Simulation summary

Within r2SCAN, from the Fermi surface, Mo2S (P4/nmm) is found to have an average plasma frequency of 4.83 eV.
Ta2O3N (Pn-3m) was studied in r2SCAN, from the Fermi surface, where its average plasma frequency equals 2.64 eV.
Within r2SCAN, from the Fermi surface, Ru₄ThB₄ (I4₁/acd, #142) is found to have an average plasma frequency of 1.44 eV.
Within r2SCAN+rVV10, from the Fermi surface, W₃O₁₃P₂ (P-1, #2) is found to have an average plasma frequency of 2.70 eV.
In₅S₇ (C2/m, #12) was studied in r2SCAN, from the Fermi surface, where its average plasma frequency equals 2.20 eV.
lutetium tetraboride (P4/mbm, #127) was studied in r2SCAN, from the Fermi surface, where its average plasma frequency equals 3.47 eV.
Nb₂Hf₂Ba₃NaO₁₂ (P-4m2, #115) was studied in r2SCAN, from the Fermi surface, where its average plasma frequency equals 2.50 eV.
InAu₅Si (P4/mmm, #123) was studied in r2SCAN, from the Fermi surface, where its average plasma frequency equals 7.56 eV.
Within r2SCAN, from the Fermi surface, GaCu₃S₄ (Pmn2₁, #31) is found to have an average plasma frequency of 2.89 eV.
Lu₅CN₄ (I4/m, #87) was studied in r2SCAN, from the Fermi surface, where its average plasma frequency equals 3.21 eV.
Within r2SCAN, from the Fermi surface, MnFeNi6 (P4/mmm) is found to have an average plasma frequency of 5.97 eV.
Within r2SCAN, from the Fermi surface, TiW3N4 (Pm-3m) is found to have an average plasma frequency of 8.39 eV.